Simulation summary

Formula & Symmetry & System & Functional & Result \\
\hline
GeC & R-3m & (11-20) surface, 9.8 Å film & PBE & average nearest-neighbor distance 1.740 Å; film thickness t from the outermost nuclear positions 8.569 Å; smallest interatomic separation 1.327 Å \\
AuBe & P2$_{1}$3 & (001) face, 9.3 Å thick & PBEsol & average nearest-neighbor distance 2.381 Å; film thickness t from the outermost nuclear positions 7.635 Å; smallest interatomic separation 2.322 Å \\
B3 aluminum antimonide & - & (110) face, 11.0 Å thick & PBE & average nearest-neighbor distance 2.683 Å; film thickness t from the outermost nuclear positions 9.327 Å; smallest interatomic separation 2.661 Å \\
sodium nitrite & Imm2 & (100) face, 3.5 Å thick & r2SCAN & average nearest-neighbor distance 1.520 Å; film thickness t from the outermost nuclear positions 1.909 Å; smallest interatomic separation 1.264 Å \\
Al4P2AsSb & Cm & (010) surface, 4.1 Å film & PBE & average nearest-neighbor distance 2.370 Å; film thickness t from the outermost nuclear positions 3.221 Å; smallest interatomic separation 2.306 Å \\
ordered BiSbSe$_{1.75}$S$_{0.25}$Te & - & 2D slab & PBEsol & average nearest-neighbor distance 2.849 Å; thickness d from the bottommost to the topmost atom 7.213 Å; length of lattice vector a 8.241 Å; average bond length from Se to its 3 closest atoms 2.830 Å; average bond length from S to its 3 closest atoms 2.678 Å \\
ordered Zr$_{0.5}$Ti$_{0.5}$GeSi & C2 & (100) face, 4.4 Å thick & PBE & average nearest-neighbor distance 2.507 Å; film thickness t from the outermost nuclear positions 4.019 Å; smallest interatomic separation 2.446 Å \\
RuCo$_{4}$ & C2/m & (001) face, 15.8 Å thick & PBEsol & average nearest-neighbor distance 2.425 Å; film thickness t from the outermost nuclear positions 14.60 Å; smallest interatomic separation 2.404 Å \\